B7N4P3 in I-4m2, no. 119, P = 1.5 GPa
functional: r2SCAN meta-GGA
minimum optical phonon frequency ω_min at the Γ point (imaginary modes negative): 194.0 cm^-1
average κL at 300 K: 108.1 W/m·K
phonon thermal conductivity κph in the plane normal to c at 300 K: 131.0 W/m·K
directionally averaged lattice thermal conductivity at 300 K without isotope scattering: 117.6 W/m·K

TiNb2Mn intermetallic in Immm, no. 71
functional: MACE-MPA-0 (machine-learned potential)
minimum optical phonon frequency ω_min at the Γ point (imaginary modes negative): 148.6 cm^-1

LuTiNO2 in I212121, no. 24
functional: r2SCAN+D3(BJ)
minimum optical phonon frequency ω_min at the Γ point (imaginary modes negative): -35.56 cm^-1
mean electronic dielectric constant ε∞: 7.132
n_avg (long-wavelength limit, mean over directions): 2.671

Hf4InGeN2 in P-6m2
functional: GGA-PBEsol
minimum optical phonon frequency ω_min at the Γ point (imaginary modes negative): 56.13 cm^-1
phonon resistivity ρph perpendicular to c at T = 300 K: 22.04 μΩ·cm
phonon-induced electrical resistivity in the c direction at 300 K: 49.59 μΩ·cm
electron-phonon interaction constant lambda: 0.451
electronic MFP λe (T = 300 K): 5.887 nm

VN in P-62m, on the lattice of TiN
functional: r2SCAN meta-GGA
minimum optical phonon frequency ω_min at the Γ point (imaginary modes negative): 214.1 cm^-1

tetragonal HfO2, strained +3.6% in shear between [001] and [110]
functional: DFT-LDA
minimum optical phonon frequency ω_min at the Γ point (imaginary modes negative): 104.8 cm^-1

ZrIr2SSe5 in Cm
functional: r2SCAN+rVV10
minimum optical phonon frequency ω_min at the Γ point (imaginary modes negative): 72.00 cm^-1

indium selenide In2Se in P-3m1, no. 164, biaxial ε∥ = -1.5%, (11-20) plane
functional: DFT-LDA
minimum optical phonon frequency ω_min at the Γ point (imaginary modes negative): 90.59 cm^-1

Ba2SrP2O6 in C2/m
functional: GGA-PBEsol
minimum optical phonon frequency ω_min at the Γ point (imaginary modes negative): -397.9 cm^-1

cesium sodium cadmium fluoride Cs2NaCdF6 in Fm-3m, no. 225, P = 4 GPa
functional: HSE06 hybrid DFT
minimum optical phonon frequency ω_min at the Γ point (imaginary modes negative): -107.3 cm^-1

MgYSn2 in P4/mmm
functional: HISS
minimum optical phonon frequency ω_min at the Γ point (imaginary modes negative): 86.08 cm^-1

lithium potassium molybdenum oxide LiKMoO4 in I-4, no. 82, in the LiAgMoO4 lattice
functional: r2SCAN meta-GGA
minimum optical phonon frequency ω_min at the Γ point (imaginary modes negative): -53.13 cm^-1
mean electronic dielectric constant ε∞: 2.622
n_avg (long-wavelength limit, mean over directions): 1.619
ne − no: 0.013